DFT results

We ran RPBE ΔSCF on r2SCAN+rVV10 geometries on a surface W atom (bonded to 10 W, and to O of the adsorbate; 0.1 Å above the adsorbate-free surface's top heavy atom) beside reacted AlMe2(OiPr) (split into C4H10AlO (on W) and CH3 (on W)) on bare W(110) (coverage 0.88 per nm²) (remark: its lab check passed, but had no case like this; other products may be lower) and found that its core-level W 4f7/2 binding energy (from the Fermi level, calibrated to one measured line) is 31.50 eV and its core-level W 4f7/2 binding-energy shift (relative to the substrate's own line) is 0.11 eV.